## cadmium zinc selenide (CdZn2Se3) [P3m1, No. 156], P3m1 order with 17% unlike pairs
LDA+U results
remark: doubtful: it includes the strain energy of another functional's geometry
energy relative to the P3m1 order with 33% unlike pairs: 0.444 meV/atom

## tungsten platinum selenide (WPtSe4) [P2/m, No. 10], at 1.5 GPa
optB88-vdW results
density of states within about 0.2 eV of the Fermi level: 0.548 states/eV per atom